Simulation summary

Bi3SbV4O16 [P2]; HSE06; calculated energy gap: 3.03 eV
orthorhombic Ga2MgSiAs4 [Ama2]; LC-ωPBE; calculated energy gap: 5.35 eV
rhombohedral bismuth chromite (BiCrO3) [R3c]; HSE06 (remark: not the ground state); calculated energy gap: 3.16 eV; vs measured: BiCrO3 (C2/c): band gap 2.7 eV (approximate value)
tetragonal AlPtAgTi [I-4m2], keeping the TiCoPtAl lattice; HSE06; calculated energy gap: 0.00 eV